Mg<sub>2</sub>Pd<sub>3</sub>Ti<sub>2</sub>O<sub>12</sub> (space group #2) was studied in r2SCANh, where its theoretical lowest direct bandgap equals 2.90 eV, its crystallographic density D<sub>x</sub> equals 5.23 g/cm³ and its energy above the convex hull of competing phases equals 68 meV/atom.

Within r2SCANh, MgSc<sub>2</sub>ZrO<sub>6</sub> (space group #146) is found to have a theoretical lowest direct bandgap of 6.02 eV, a theoretical energy gap including spin-orbit interaction of 5.98 eV, a crystallographic density D<sub>x</sub> of 4.33 g/cm³ and an energy above the convex hull of competing phases of 50 meV/atom.

Within HSE06 hybrid DFT, Ca2AlOsO6 (space group P21/c) is found to have a theoretical lowest direct bandgap of 2.42 eV.

SiB<sub>2</sub>O<sub>5</sub> (space group #91) (spin polarization neglected) was studied in r2SCAN+rVV10, where its theoretical lowest direct bandgap equals 6.38 eV.

AgCuSb2Te2S2 (space group Cmc21) was studied in HSE06 hybrid DFT, where its theoretical lowest direct bandgap equals 1.19 eV and its theoretical energy gap including spin-orbit interaction equals 0.93 eV.

Within HSE06 hybrid DFT, FeInO3 (space group C2/m) is found to have a theoretical lowest direct bandgap of 3.98 eV.

YAu3O6 (space group Pmmn) was studied in r2SCAN+rVV10, where its theoretical lowest direct bandgap equals 1.44 eV.

Within r2SCAN meta-GGA, Sr<sub>2</sub>Mg<sub>3</sub>S<sub>5</sub> (space group #143) is found to have a theoretical lowest direct bandgap of 0.33 eV.

Na<sub>2</sub>NiH<sub>6</sub> (space group #225) was studied in HSE06 hybrid DFT, where its theoretical lowest direct bandgap equals 4.89 eV.

Measurements on CuAlS2 (chalcopyrite, I-42d) find a band gap of 3.5 eV. Within r2SCAN meta-GGA, CuAlS<sub>2</sub> (space group #21) is found to have a theoretical lowest direct bandgap of 1.74 eV.

Within HSE06 hybrid DFT, PtSiO<sub>4</sub> (space group #109) is found to have a theoretical lowest direct bandgap of 3.19 eV, a crystallographic density D<sub>x</sub> of 8.59 g/cm³ and an energy above the convex hull of competing phases of 133 meV/atom.

Ag<sub>3</sub>GaSnO<sub>5</sub> (space group #14) was studied in r2SCAN+rVV10, where its theoretical lowest direct bandgap equals 0.64 eV.

Within r2SCANh, ZnHfWO<sub>6</sub> (space group #146) is found to have a theoretical lowest direct bandgap of 4.34 eV, a theoretical energy gap including spin-orbit interaction of 4.16 eV, a crystallographic density D<sub>x</sub> of 7.89 g/cm³ and an energy above the convex hull of competing phases of 90 meV/atom.

Within r2SCAN meta-GGA, La<sub>2</sub>ZrO<sub>5</sub> (space group #166) is found to have a theoretical lowest direct bandgap of 3.06 eV.

Within HSE06 hybrid DFT, Th<sub>2</sub>HfZr<sub>3</sub>Se<sub>6</sub>S<sub>6</sub> (space group #1) is found to have a theoretical lowest direct bandgap of 2.08 eV and a theoretical energy gap including spin-orbit interaction of 1.99 eV.

Within HSE06 hybrid DFT, Sb<sub>2</sub>B<sub>3</sub>N<sub>3</sub>TeI (space group #155) is found to have a theoretical lowest direct bandgap of 1.23 eV and a theoretical energy gap including spin-orbit interaction of 0.88 eV.